First-principles data

compound  symmetry  case  theory  result
SnGeSTe (11-20) surface  R3m  4.1 Å thin film  GGA-PBEsol  surface energy 0.24 J/m²
B20 PtAl (001) surface  P2₁3  7.3 Å thin film  GGA-PBEsol  surface energy 1.63 J/m²
D022 Ga₃Nb  -  Mo on the Nb site, dopant: Mo, 6.25%  GGA-PBEsol  lattice constant a 3.771 Å; lattice constant c 8.663 Å; mean distance from the doped site to its 12 nearest neighbours 2.795 Å; change in volume per atom -0.279 %
alpha-TiCl₃  R-3  2D sheet, 3-layer-thick film  PBE+D3(BJ)  density of states within about 0.2 eV of the Fermi level 0.672 states/eV per atom; spin polarisation near the Fermi level 99.98 %; largest spin moment on one atom 0.758 μB